Simulation summary

Within the study of a defect in DD-RSH-CAM (with r2SCAN+rVV10's lattice and size correction), the V_N defect in calcium cyanamide in R-3m, #166 is found to have an anion-vacancy donor transition level below EC calculated with DD-RSH-CAM of 1.45 eV, a DD-RSH-CAM acceptor ionisation energy of the defect, measured from the valence band edge of 5.51 eV and a min(ET − EV, EC − ET) for the deepest defect level in DD-RSH-CAM of 1.45 eV.
Within the study of a defect in DD-RSH-CAM (with r2SCAN's lattice and size correction), the V_S defect in Zn₃Cs₂S₄ in Ibam, #72 is found to have an anion-vacancy donor transition level below EC calculated with DD-RSH-CAM of 2.63 eV, a DD-RSH-CAM acceptor ionisation energy of the defect, measured from the valence band edge of 4.31 eV and a min(ET − EV, EC − ET) for the deepest defect level in DD-RSH-CAM of 2.36 eV.
Within the study of a defect in DD-RSH-CAM (with r2SCAN's lattice and size correction), O vacancy in tetragonal LaOF in P4/nmm is found to have an anion-vacancy donor transition level below EC calculated with DD-RSH-CAM of 2.14 eV, a DD-RSH-CAM acceptor ionisation energy of the defect, measured from the valence band edge of 6.89 eV and a min(ET − EV, EC − ET) for the deepest defect level in DD-RSH-CAM of 3.08 eV.